DFT results

| compound | case | functional | remark | result |
|---|---|---|---|---|
| Rh(C2H4)2Cp adsorbed on Rh(111) precovered with 1.9 (Cp) per nm² | lateral cell area: 1.57 nm² | rev-vdW-DF2 | this method missed its lab check on clean surfaces | formation energy (against Rh(C2H4)2Cp(g)) -0.98 eV; ΔE$_{ads}$ relative to the clean surface (positive = weaker adsorption) 0.43 eV |
| self-trapped holes (a peroxide at charge +2) in amorphous InGaZnO4 (cooled at 3 K/ps) | on atoms within a few Å of an O site at the top of the valence band, originally bonded to Ga at 1.86 Å, Zn at 1.88 Å, In at 2.10 Å, Zn at 2.15 Å, Fermi level at the conduction band minimum, against the perfect film | DD-PBE0 | a learned potential made the glass; not checked against measurements, and a related check on crystals missed; a single hole may be bound too weakly; one site in one model | ΔE$_f$ (charge +1) 2.61 eV |